| formula | symmetry | theory | result |
|---|---|---|---|
| Na2CdBr4 | Pbam | r²SCAN+rVV10 | frequency of the highest optical mode at q = 0 neglecting LO–TO splitting 188 cm⁻¹; position of the strongest Raman peak between 120 and 400 cm⁻¹ 145 cm⁻¹; dS/dΩ of the strongest Raman line within 120–400 cm⁻¹ 101.0 10⁻⁹ per cm and steradian; Raman area ratio A_peak/A_total (strongest peak within 120–400 cm⁻¹ over full spectrum) 34 %; combined scattering efficiency of all Raman peaks from 120 to 400 cm⁻¹ (longitudinal optical phonons omitted) 197.4 10⁻⁹ per cm and steradian |
| InAl2BiSb2 (001) surface | P-4m2 | r²SCAN+rVV10 | E_surf 0.73 J/m² |
| Ti6Sb2O | P-3m1 | DFT-PBEsol | calculated band-gap energy 0.00 eV |
| ErPtGa5 | P4/mmm | isotropic Eliashberg theory in r²SCAN | isotropic Eliashberg T_c (r2SCAN) 1.8 K |